hybrid DFT (HSE06) run on NaLiBe2Sb2 (P4mm) finished: density = 3.922 g/cc, average nearest-neighbor distance ⟨dNN⟩ = 2.674 Å, average distance between Na and its 9 nearest neighbours = 3.257 Å, average distance between Li and its 9 nearest neighbours = 2.923 Å
HSE03 run on Cl₂Cs₂F₄Pt (I4/mmm), substitutional barium on the cesium site, 1 out of 8 finished: calculated largest Eg near the Fermi energy = 2.658 eV, calculated ε(lowest unoccupied) − ε(highest occupied) = 0.000 eV, total spin moment per cell = 0.999 Bohr magnetons, maximum local spin moment = 0.150 Bohr magnetons
hybrid DFT (HSE06) run on Pd5AuCu2 (I4/mmm) finished: average DOS within approximately ±0.4 eV of the Fermi level = 0.551 states/eV per atom
optB88-vdW run on AsPSr₂Zn(1 1 0) surface (Cmc2₁), 8.2 Å thick (remark: doubtful: it includes the strain energy of another functional's geometry) finished: surface energy σ = 1.0 J/m²
DFT (r2SCAN) run on CsIn₃ (F222), substitutional gallium on the indium site (6-fold site), 1 out of 18 finished: ΔE_sub = 0.3 eV
r²SCAN+D3(BJ)-ATM run on Al₂As₅BIn₂(112̄0) surface (R3m), 8.0 Å thick (remark: doubtful: it includes the strain energy of another functional's geometry) finished: surface energy σ = 0.6 J/m²
DFT (PBEsol) run on Na2LiTlCl6 (R3), neutral Na vacancy (site 1 of 2), 40-atom cell (remark: doubtful: the cell's symmetry or starting geometry may have kept it from a lower structure) finished: maximum local spin moment = 0.124 Bohr magnetons
DFT (r2SCAN) run on FrNa₂S₄Sb (I4̄2m), substitutional tin on the antimony site, 1 out of 4 finished: ΔE_sub = 0.7 eV
SOGGA run on orthorhombic O₅V₂ (Pmmn) finished: electron band mass = 2.81 m₀
DFT (r2SCAN) run on Mo₂Ta₃W₄ (P3̄m1), neutral molybdenum-site vacancy, 36-atom host supercell finished: average outward relaxation of the first-neighbor shell around the defect = -0.034 Å, maximum host-atom displacement = 0.114 Å
DFT (r2SCAN) run on CoFe₂Mn, (112̄0) thin film, ~7 Å thick finished: net spin moment = 2.6 μB per atom
DFT (r2SCAN) run on Ge₇Ni₁₂Pd₂ (P6̄), neutral palladium-site vacancy (site 1 of 2), 42-atom host supercell finished: average outward relaxation of the first-neighbor shell around the defect = -0.013 Å, maximum host-atom displacement = 0.031 Å
r²SCAN+rVV10 run on Co₃NiO₈ (R3̄m), nanosheet, 1L nanosheet finished: average DOS within approximately ±0.2 eV of the Fermi level = 0.571 states/eV per atom, degree of spin polarisation around EF = -99.95 %, maximum local spin moment = 0.753 Bohr magnetons
DFT-LDA run on TeZn (F4̄3m), substitutional silicon on the zinc site, 1 out of 16 (remark: doubtful: it includes the strain energy of another functional's geometry) finished: ΔE_sub = 2.5 eV
DFT (r2SCAN) run on PtCu6 (R-3m), (10-11) surface, 6.9 Å film finished: average nearest-neighbor distance ⟨dNN⟩ = 2.385 Å, separation of the film's two opposite outermost atomic planes = 5.841 Å, shortest nearest-neighbor distance = 2.332 Å
v2-sregTM run on Co₂SnTi(1 1 0) surface (P4/mmm), 8.7 Å thick finished: average DOS within approximately ±0.2 eV of the Fermi level = 0.550 states/eV per atom, degree of spin polarisation around EF = 22.22 %
HISS run on L12 PdCu3 (Pm-3m) finished: average DOS within approximately ±0.2 eV of the Fermi level = 0.239 states/eV per atom, mean Fermi speed = 10.68 10⁵ m/s
DFT (r2SCAN) run on Ag₂Se₄Tl₂U(0 1 0) surface (C2/m), 6.3 Å thick (remark: doubtful) finished: E_vac − E_CBM = 4.5 eV
DFT-LDA run on ZrGeO4 (P21/c), (010) surface, 9.3 Å film (remark: doubtful: it includes the strain energy of another functional's geometry) finished: surface energy σ = 1.4 J/m²
HISS run on AsTe₂(112̄0) surface (P3̄m1), 14.5 Å thick finished: WF = 5.1 eV
PET-OMat-S (machine-learned potential) run on KHI2 (I4/mcm), (100) surface, 7.9 Å film finished: surface energy σ = 0.0 J/m²
r²SCAN-L run on Hf₃ScTe₈ (C2/m), nanosheet, 1L nanosheet (remark: doubtful) finished: WF = 5.4 eV
GAM run on Sc4IrCoNi2 (R-3m), (11-20) surface, 4.4 Å film finished: average DOS within approximately ±0.2 eV of the Fermi level = 0.783 states/eV per atom
DFT (r2SCAN) run on Ra2CaPtO6 (Fm-3m), neutral O interstitial, 40-atom cell finished: maximum host-atom displacement = 0.348 Å
hybrid DFT (HSE06) run on tetragonal zircon BiO₄V (I4₁/amd), substitutional platinum on the vanadium site, 1 out of 6 (remark: doubtful) finished: calculated largest Eg near the Fermi energy = 1.011 eV
vdW-DF-C09 run on Br₄CrLi (P2/m), nanosheet, 1L nanosheet finished: net spin moment = 0.5 μB per atom
HSE06+D3(BJ) run on HfZrTi2S4Se4 (C2/m) finished: isotropic shear modulus μ (Hill approximation) = 35.63 GPa, modulus of elasticity (Hill average) = 85.25 GPa, highest Γ-point phonon frequency of the simulation cell = 360.5 cm-1, Hill-averaged Poisson ratio = 0.196
hybrid DFT (HSE06) run on Mo₂N₆TaW₃ (P3m1), substitutional chromium on the molybdenum site (site 1 of 2), doped with 25% chromium finished: average DOS within approximately ±0.4 eV of the Fermi level = 0.472 states/eV per atom, degree of spin polarisation around EF = 3.67 %, total spin moment per cell = 2.549 Bohr magnetons
DFT (r2SCAN) run on AgO₄VZn(1 0 0) surface (I4̄), 10.1 Å thick finished: calculated energy band gap = 2.4 eV
hybrid DFT (HSE06) run on C₅NTi₃V₃ (P4/mmm), neutral carbon-site vacancy (site 1 of 3), 48-atom host supercell (remark: doubtful) finished: total spin moment per cell = 2.672 Bohr magnetons
PBEsol+DMFT run on CsTiTe2 (C2/c) finished: largest local d moment surviving at long times in the paramagnet = 0.790 Bohr magnetons, largest instantaneous d-shell moment m_inst = 1.658 Bohr magnetons
SCAN run on PdNi4In (F-43m), Cu substituting for Ni, 25% Cu finished: average DOS within approximately ±0.4 eV of the Fermi level = 1.027 states/eV per atom